crystal & case & method & remark & result \\
\hline
bare Ag(111) & ordered monolayer of the thiol C6H5F9S (R-SH → RS* + ½ H2, R = 1H,1H,2H,2H-perfluorohexyl), 2.78 molecules per nm², 1 per cell & BEEF-vdW on rev-vdW-DF2 geometries & this kind of calculation missed its lab check; without the metal adatoms that real thiolates bind; such changes were mostly too negative & change in work function on coating 0.52 eV \\
H-terminated Si(100)-(2×1) (one H per dimer atom) & ordered monolayer of the alkyne C14H26 (Si-H* + R-C≡CH → Si-CH=CHR*, R = dodecyl), coverage 3.38 molecules nm⁻², 2 per surface cell & optB88-vdW on rev-vdW-DF2 geometries & this kind of calculation missed its lab check; such changes were mostly too negative & change in work function on coating (the step in the vacuum level, with no band bending) -0.85 eV \\
adsorbate-free Cu(100) surface & ordered monolayer of the phosphonic acid C8H19O3P (R-PO(OH)2 → RPO3* + H2, R = octyl), coverage 4.51 molecules nm⁻², 2 per surface cell & r2SCAN+rVV10 on rev-vdW-DF2 geometries & this kind of calculation missed its lab check; such changes were mostly too negative & change in work function on coating 0.06 eV \\
clean α-Al$_2$O$_3$(0001) surface & ordered monolayer of the sulfonic acid C12H26O3S (R-SO3H → RSO3* + H*, R = dodecyl, H* on a surface anion), coverage 2.56 molecules nm⁻², 1 per surface cell & rev-vdW-DF2 & this kind of calculation missed its lab check; such changes were mostly too negative & change in work function on coating (the step in the vacuum level, with no band bending) -0.28 eV \\
bare Co(0001) & ordered monolayer of the carboxylic acid C9H18O2 (R-COOH → RCOO* + ½ H2, R = octyl), 4.76 molecules per nm², 1 per cell & BEEF-vdW on rev-vdW-DF2 geometries & this kind of calculation missed its lab check; such changes were mostly too negative & change in work function on coating -1.48 eV \\
bare monoclinic WO3(001) & ordered monolayer of the thiol C6H6S (R-SH → RS* + H*, R = phenyl, H* on a surface anion), 3.69 molecules per nm², 2 per cell & BEEF-vdW on rev-vdW-DF2 geometries & this kind of calculation missed its lab check; such changes were mostly too negative; protons moved, so the layer isn't quite the equation's product & change in work function on coating (the step in the vacuum level, with no band bending) -1.80 eV \\
bare W(110) & ordered monolayer of the amine C6H7N (R-NH2 → RNH2*, R = phenyl), 4.04 molecules per nm², 2 per cell & r2SCAN+rVV10 on rev-vdW-DF2 geometries & this kind of calculation missed its lab check; such changes were mostly too negative & change in work function on coating -2.29 eV \\
bare anatase TiO$_2$(101) slab & ordered monolayer of the thiol C11H24OS (R-SH → RS* + H*, R = 11-hydroxyundecyl, H* on a surface anion), coverage 2.58 molecules nm⁻², 1 per surface cell & rev-vdW-DF2 & this kind of calculation missed its lab check; such changes were mostly too negative; protons moved, so the layer isn't quite the equation's product & change in work function on coating (the step in the vacuum level, with no band bending) -1.65 eV \\